Ir–F bond scission in IrF* to give Ir* and F* on B-modified Ir(111) (23.3 B adatoms per nm²), periodic surface cell of 1.03 square nanometres by r2SCAN+rVV10//rev-vdW-DF2 (remark: the same calculation in rev-vdW-DF2 missed its lab check on clean surfaces' barriers; the surface itself rearranges; the search may have missed a lower arrangement of the layer) -> forward barrier E_a,fwd, referenced to the adsorbed reactant 0.87 eV, reverse activation barrier from the separately adsorbed products 1.79 eV, change in transition-state energy from the clean surface, with both energies relative to the gas -1.79 eV
reaction Al(acac)I* → Al(acac)* + I* on Al/Cu-terminated η2-CuAl(001) (axes b < c < a), acac: acetylacetonate by r2SCAN+rVV10//rev-vdW-DF2 (remark: the same calculation in rev-vdW-DF2 missed its lab check; the top lies below the separated reactants or products) -> forward barrier E_a,fwd, referenced to the adsorbed reactant 0.58 eV
SiH2I2* → SiHI2* + H*, Ni/Si-terminated NiSi(111), 1.3 iPr-amd nm⁻² precoverage, 1.54 nm² cell, iPr-amd: N,N'-diisopropylacetamidinate by optB88-vdW//rev-vdW-DF2 (remark: the same calculation in rev-vdW-DF2 missed its lab check on clean surfaces' barriers; an adsorbed state may be short-lived) -> forward barrier E_a,fwd, referenced to the adsorbed reactant 0.24 eV
CH3CH(CH3)OH(ad) → CH3C(CH3)OH(ad) + H(ad) on EtCp/Mo(110) (EtCp precoverage 2.3 × 10¹⁴ cm⁻²), periodic surface cell of 1.75 square nanometres by r2SCAN+rVV10//rev-vdW-DF2 (remark: the same calculation in rev-vdW-DF2 missed its lab check on clean surfaces' barriers) -> forward barrier E_a,fwd, referenced to the adsorbed reactant 1.35 eV, transition-state energy relative to the gas-phase reactant 0.58 eV